When tetragonal CsCuSiS4 [I4/mcm] is calculated with HSE06, the calculated energy band gap is 1.8 eV. We ran Eliashberg theory (on r2SCAN's linear response, with PBEsol's spin-orbit correction) on La2AuSi3 [P-6m2] (spin-orbit: if heavy) and found that its clean-limit coherence length (r2SCAN, with any SOC correction) is 86 nm, its superconducting gap variation across the Fermi surface (r2SCAN, SOC-corrected where applicable) is 71 % and its λ⟨ω²⟩ (r2SCAN, with any SOC correction) is 416 meV². When tetragonal SbO2 [P42/mnm] is calculated with r2SCAN, from the optical spectrum, the plasma frequency ω_p of the free electrons is 4.05 eV. We ran r2SCAN on rhombohedral ZnAlAsS [R3m] and found that its incompressibility is 74 GPa. We ran r2SCAN on orthorhombic BeAl2GeN4 [Pmn21] and found that its theoretical density is 4.04 g/cm^3, its energy above the lowest-energy combination of other phases is 22 meV atom⁻¹ and its cohesive energy is 5.43 eV per atom. When Rb4SnO4 [P21/c] is calculated with r2SCAN, the magnetic moment is 0.0 Bohr magnetons per atom. We ran r2SCAN+rVV10 on rhombohedral InSbS3 [R3m] and found that its calculated energy band gap is 1.0 eV. We ran HSE06, with a core hole on Ca6La6ScGa6Al6Hf6SbO48 [P1] and found that its spread of O 1s binding energies across sites (HSE06) is 0.99 eV. We ran r2SCAN on tetragonal Zn3Se2Cl2 [P-4m2] and found that its electron effective mass m* is 0.24 m0. We ran r2SCAN+rVV10 on the (10-14) surface of rhombohedral PbBiAsS [R3m] and found that its E_surf is 0.5 J m⁻². We ran HSE06 on BaTe2O6 [Cmcm] and found that its calculated lowest direct bandgap is 4.00 eV. When stannite Cu2ZnGeS4 is calculated with AMSET without the carriers' screening of phonons (r2SCAN's bands fitted to HSE06's, with spin-orbit coupling), the μ_h (AMSET, 900 K) is 11 cm²/(V s), the AMSET power factor S²σ at optimal hole doping at 900 K is 27.3 μW/(cm K²), the thermoelectric power from AMSET for 10¹⁹ holes/cm³ at 900 K is 532 μV/K, the dimensionless figure of merit at 900 K, optimized over hole concentration, for an assumed phonon thermal conductivity is 1.18, the AMSET hole mobility along the second-best axis at 900 K is 11 cm²/(V s) and the hole POP scattering rate at 900 K (undoped crystal) is 152.8 per ps.